When GdCu8Cd3AlSn3Se4S12 [Pm] is calculated with r²SCAN, the crystal density is 5.00 g cm⁻³, the ΔE vs. competing phases is 57 meV per atom and the cohesive energy of the solid is 3.69 eV atom⁻¹.
We ran r2SCANh on TlAg2InS4 [I-4] and found that its theoretical band gap is 0.87 eV.
We ran r²SCAN on the (100) surface of Ga2Ti2Sn2O9 [Pbam] and found that its surface energy γ is 0.41 J m⁻².
We ran r²SCAN on WAl4 [Cm] and found that its theoretical band gap is 0.00 eV.
We ran r2SCAN+rVV10 on BiHf3Si3BO16 [No. 115] and found that its crystal density is 7.19 g cm⁻³, its ΔE vs. competing phases is 68 meV per atom and its cohesive energy of the solid is 6.69 eV atom⁻¹.
When Hg10Zn6BeTcO18 [P1] is calculated with r²SCAN, the heat of formation is -0.87 eV atom⁻¹.
When Na2La2Mn2AlO10 [I4/mmm] is calculated with r²SCAN (remark: the magnetic order is undecided), the magnetization M is 0.36 Bohr magnetons per atom.
When Y5Ge4Te [No. 59] is calculated with r²SCAN, the average volume per atom is 24.1 Å³ per atom.